Simulation summary

Formula	Symmetry	System	Theory	Remark	Result
rocksaline MgMoN2	-	Ca_{Mo} center, 1 of 8 replaced	GAM	doubtful: the moment doesn't fit the electron count, so bands are partly filled on this k-mesh	net spin moment of the cell 2.123 μB; largest spin moment on one atom 0.454 μB
tetragonal scheelite BiVO4	-	Cd_{V} center, 1 of 4 replaced	DFT-LDA	-	net spin moment of the cell 0.921 μB; largest spin moment on one atom 0.208 μB
CsCu3O2	P-3m1	Zn substituting for Cu, 1 in 18	DFT (PBEsol)	-	net spin moment of the cell 1 μB; largest spin moment on one atom 0.156 μB
GdCu4In	F-43m	neutral Cu-on-In antisite, 24-atom cell	DFT (PBEsol)	doubtful	net spin moment of the cell 28.55 μB; largest spin moment on one atom 6.808 μB
LiCa4B3N6	Im-3m	neutral H_{i} center, 28-atom host supercell	TASK	-	net spin moment of the cell 1 μB; largest spin moment on one atom 0.168 μB
HfGeO4	I41/a	H substituting for O, 1 in 16	DFT (PBEsol)	-	net spin moment of the cell 1 μB; largest spin moment on one atom 0.162 μB
karrooite (MgTi2O5)	Cmcm	As substituting for Mg, 1 in 6	DFT (PBEsol)	doubtful: the moment doesn't fit the electron count, so bands are partly filled on this k-mesh	net spin moment of the cell 0.715 μB; largest spin moment on one atom 0.072 μB
In3GaTeSe3	R3m	Sn substituting for Ga, 1 in 4	HSE06+D3(BJ)	doubtful	net spin moment of the cell 0.250 μB; largest spin moment on one atom 0.049 μB
BaAl4Se7	Pc	neutral V_{Al} center (site 1 of 4), 24-atom host supercell	DFT (PBEsol)	-	net spin moment of the cell 1 μB; largest spin moment on one atom 0.233 μB
NiBiF5	C2/c	Pb substituting for Bi, 1 in 4	PBEsol+U	not the ground state	net spin moment of the cell 7 μB; largest spin moment on one atom 1.764 μB
RhFeNi2O6	R3	Pb substituting for Rh, 1 in 4	DFT (PBEsol)	doubtful: the cell isn't fully relaxed	net spin moment of the cell 11 μB; largest spin moment on one atom 1.295 μB
post-titanite CaGe2O5	-	Na_{Ca} center, 1 of 4 replaced	DFT (PBEsol)	-	net spin moment of the cell 1 μB; largest spin moment on one atom 0.150 μB
LiInSi2O6 pyroxene	-	Pb_{In} center, 1 of 4 replaced	DFT (PBEsol)	-	net spin moment of the cell 1 μB; largest spin moment on one atom 0.188 μB
Cs2CdS2	Ibam	Cl substituting for S, 1 in 12	DFT (r2SCAN)	-	net spin moment of the cell 1 μB; largest spin moment on one atom 0.185 μB
RbCrS2O8	P-3	N substituting for O (4-fold site), 1 in 24	DFT (r2SCAN)	doubtful	net spin moment of the cell 8 μB
double perovskite Sr2CoNbO6	Fm-3m	neutral Nb_{Co} center, 40-atom host supercell	DFT (PBEsol)	-	net spin moment of the cell 2 μB; largest spin moment on one atom 0.596 μB
Rb2CaZnF6	Fm-3m	neutral F_{i} center, 40-atom host supercell	DFT-LDA	-	net spin moment of the cell 1 μB; largest spin moment on one atom 0.495 μB
Al3NP2	P3m1	neutral N vacancy (4-fold site), 36-atom cell	DFT (r2SCAN)	-	net spin moment of the cell 1.001 μB; largest spin moment on one atom 0.054 μB
Ag2HgSnS2Te2	C2	Tl substituting for Hg, 1 in 4	r2SCAN+D3(BJ)-ATM	doubtful	net spin moment of the cell 0.110 μB; largest spin moment on one atom 0.018 μB
Hf2TiV2S10	P-3m1	Bi_{V} center, 1 of 6 replaced	rVV10	-	net spin moment of the cell 3.987 μB
Ba3Hf2VO9	P-3m1	neutral V interstitial, 30-atom cell	HISS	-	net spin moment of the cell 7 μB; largest spin moment on one atom 2.153 μB
monoclinic InVO4	C2/m	C substituting for O (site 4 of 5), 1 in 16	DFT (r2SCAN)	-	net spin moment of the cell 2 μB
CaGeO3 perovskite	Pnma	Zn_{Ge} center, 1 of 8 replaced	DFT (PBEsol)	doubtful: the moment doesn't fit the electron count, so bands are partly filled on this k-mesh	net spin moment of the cell 1.845 μB; largest spin moment on one atom 0.159 μB
rhombohedral CrCl3	-	Cd_{Cr} center, 1 of 8 replaced	DFT-LDA	-	net spin moment of the cell 20 μB; largest spin moment on one atom 2.669 μB